Calculated properties

| Compound | Symmetry | Theory | Remark | Result |
|---|---|---|---|---|
| NbO5V | Pnma, #62 | HSE06 | - | theoretical band gap 3.3 eV |
| Be15Se17 | Cmm2, #35 | HSE06 | - | theoretical minimum vertical gap between the valence and conduction bands 1.22 eV |
| AgI2In | I4/mcm, #140 | r2SCAN+rVV10 | - | shear modulus 9 GPa; E-modulus 25 GPa |
| BaAg2Te2 | Pnma | HSE06+D3 | - | average volume per atom 28 Å³/atom |
| Ag7Ga3Mg2 | P-3m1, #164 | r2SCAN | - | average volume per atom 17 Å³/atom |
| O9PtSr3Ti2 | P-3c1, #165 | HSE06 | - | theoretical minimum vertical gap between the valence and conduction bands 3.45 eV; theoretical band gap in the presence of spin-orbit coupling 3.31 eV |
| cubic perovskite AgNiF3 | Pm-3m | r2SCAN+U | - | maximum local magnetic moment 1.73 μ_B; net magnetization 0.00 T; energy advantage of parallel spin alignment over the best alternative arrangement -80 meV per magnetic atom |
| Ga2GeNb2Si | Amm2, #38 | r2SCAN | - | bulk modulus B 153 GPa |
| AsGaGe2O16Ti4 | Pmma, #51 | r2SCAN | - | density 5.12 g/cm^3; energy relative to the most stable decomposition products 30 meV per atom; atomisation energy per atom 5.74 eV atom⁻¹ |
| K4Sb6Te6Ti9 | R-3m, #166 | r2SCAN+rVV10 | the magnetic order is undecided | maximum local magnetic moment 0.65 μ_B; net magnetization 0.02 T; spin polarization ratio at the Fermi energy (absolute value) 16 %; energy advantage of parallel spin alignment over the best alternative arrangement 0.0 meV per magnetic atom |
| LaO3 | Cmcm, #63 | r2SCAN | - | area-weighted mean surface energy from the Wulff construction 0.56 J m⁻²; dominant facet family's share of the equilibrium crystal shape (ECS) area 47 %; flatness of the Wulff construction 2.37; elongation of the Wulff polyhedron 1.19; equilibrium crystal shape (ECS) sphericity Ψ 0.78; ΔE_f (5 nm particle) -2.231 eV atom⁻¹ |
| B38N37Si | P3, #143 | r2SCAN | - | formation energy from the elements -1.3 eV atom⁻¹ |